wurtzite GaN (space group P63mc), Cd_Ga–Mn_Ga complex, charge +1, spin 1, about Cs symmetry, nucleus: Mn with 4 N at 1.74 to 1.83 Å, part of the defect and with the most spin; DD-PBE0 on HSE06 geometries (remark: transition-metal guests' couplings missed their lab check; the orbital term is left out, and may be large); ⁵⁵Mn isotropic hyperfine coupling constant: -76.9 MHz; axial hyperfine constant b(⁵⁵Mn) (A∥ = A_iso + 2b): -14.6 MHz